At the rVV10 level, Sn2ReMoS8 (P3m1, no. 156) shows an enthalpy of formation of -0.4 eV/atom. At the DFT (PBEsol) level, CaPd2Ga3 (P6/mmm, no. 191) shows an enthalpy of formation of -0.7 eV/atom. At the rVV10 level, Mg2ZrRh4Ge (P4/mmm, no. 123) shows an enthalpy of formation of -0.7 eV/atom. At the PBEsol+D3(BJ) level, Cd4ZnSeTe4 (I-4m2, no. 119) shows an enthalpy of formation of -0.3 eV/atom. At the r2SCAN meta-GGA level, In4AlP5 (Imm2) shows an enthalpy of formation of -0.4 eV/atom. At the r2SCAN+SOC level, Au2SbCuIn2 (P-4m2) shows an enthalpy of formation of -0.1 eV/atom. According to PET-OMat-S (machine-learned potential), MgZn4Te5 (I-4, no. 82) has an enthalpy of formation of -0.6 eV/atom. According to r2SCAN meta-GGA, TiWMoSi6 (Fmm2, no. 42) has an enthalpy of formation of -0.4 eV/atom. According to DFT-LDA, Cd5SSe3Te (R3m) (remark: doubtful: it includes the strain energy of another functional's geometry) has an enthalpy of formation of -0.5 eV/atom. According to r2SCAN meta-GGA, Zn5S4Te (I-4m2, no. 119) has an enthalpy of formation of -0.9 eV/atom. According to PET-OMat-S (machine-learned potential), BaCaNi (P21/m) has an enthalpy of formation of -0.1 eV/atom. According to DFT-LDA, Ti4AsInN2 (P-6m2) (remark: doubtful: it includes the strain energy of another functional's geometry) has an enthalpy of formation of -1.6 eV/atom. At the RPA@r2SCAN level, Nowotny–Juza LiCdP shows an enthalpy of formation of -0.5 eV/atom. At the r2SCAN meta-GGA level, BaNiCuSi (P-6m2, no. 187) shows an enthalpy of formation of -0.4 eV/atom. At the r2SCAN meta-GGA level, CrMo2Co6Zn3 (Cmmm, no. 65) shows an enthalpy of formation of 0.1 eV/atom. According to DFT (PBEsol), Cd3Sc3P3SeS2 (Cm, no. 8) has an enthalpy of formation of -0.8 eV/atom. According to RPA@r2SCAN, ScRhZn4 (F-43m, no. 216) has an enthalpy of formation of -0.5 eV/atom. According to DFT-LDA, LaAgIn5 (P4/mmm) has an enthalpy of formation of -0.3 eV/atom. At the DFT-LDA level, Pb4HgS3Se2 (I4mm, no. 107) shows an enthalpy of formation of -0.5 eV/atom. At the DFT (PBEsol) level, Hf6W3PdAu2 (Cmmm, no. 65) shows an enthalpy of formation of -0.3 eV/atom. According to r2SCAN meta-GGA, Si2Te5 (C2/m, no. 12) has an enthalpy of formation of 0.1 eV/atom. According to r2SCAN+SOC, ZnHgTe2 (P3m1, no. 156) (remark: doubtful: it includes the strain energy of another functional's geometry) has an enthalpy of formation of -0.4 eV/atom. According to MACE-MPA-0+D3(BJ) (machine-learned potential), MgSiPSb (I2_12_12_1, no. 24) has an enthalpy of formation of -0.2 eV/atom. At the DFT (PBEsol) level, VFeCoSi (F-43m, no. 216) shows an enthalpy of formation of -0.5 eV/atom. At the r2SCAN meta-GGA level, ZnSiP2 (Cm) shows an enthalpy of formation of -0.4 eV/atom. Experimentally, ZnSiP2 (I-42d) has a formation enthalpy of -123.9 kJ/mol, or -0.321 eV/atom. At the SCAN level, PbHg2ZnS4 (Pmm2, no. 25) (remark: doubtful: it includes the strain energy of another functional's geometry) shows an enthalpy of formation of -0.4 eV/atom. At the AM05 level, BaMgSi3 (I-4m2, no. 119) shows an enthalpy of formation of -0.2 eV/atom. According to RPA@r2SCAN, H5NCl2 (Imm2) has an enthalpy of formation of -0.6 eV/atom. At the HSE06 hybrid DFT level, Rb2AuI (R-3m, no. 166) shows an enthalpy of formation of -0.9 eV/atom. At the DFT (PBEsol) level, orthorhombic YAlO3 shows an enthalpy of formation of -3.4 eV/atom. Measurements on it find a formation enthalpy of -1813.4 kJ/mol (perovskite, 298 K). According to r2SCAN meta-GGA, MgZn6Se5Te2 (R3m, no. 160) has an enthalpy of formation of -0.8 eV/atom. At the r2SCAN meta-GGA level, CsRbBr2 (R-3m) shows an enthalpy of formation of -2.1 eV/atom.